the asymmetric 50.1° grain boundary (2 -3 0)/(-2 8 -7) (Σ39) in fcc Rh was studied in PBEsol + Landauer transport (remark: the same calculation in r2SCAN missed its lab check; a form of nearly equal energy has another resistance), where its specific resistance equals 0.444 fΩ m², its mean electron reflection probability for incidence from the (2 $\bar{3}$ 0) grain equals 51.1 %, its mean electron reflection probability for incidence from the ($\bar{2}$ 8 $\bar{7}$) grain equals 50.2 % and its G/A (Landauer) equals 1.139 ×10¹⁵ S/m².

single Ni atom on free-standing ML 1T-PtSe$_{2}$ with a top-bottom Se vacancy pair at the shortest possible separation was studied in RPBE on r²SCAN+rVV10 geometries (remark: the same calculation in r2SCAN+rVV10 missed its lab check), where its binding strength at the deepest site, measured from the isolated atom (positive if bound) equals 3.81 eV and its saddle-point energy for passing through, measured from the free-atom limit equals -2.83 eV.

An O atom (bonded to 2 In and 2 Zn at 1.97 to 2.21 Å) in In-Ga-Zn oxide (amorphous, 3:1:2 metal atomic ratio) (melt-quench model no. 5, without defects) was studied in LAK on r²SCAN geometries (remark: such values missed their lab check; a learned potential made the glass), where its C_Q (e²qQ/h) of ¹⁷O equals -1.56 MHz.

Within rev-vdW-DF2, Ir$_{3}$Si$_{5}$ (P2$_{1}$/c, No. 14) is found to have an enthalpy of formation at 298 K (harmonic approximation) of -0.579 eV/atom.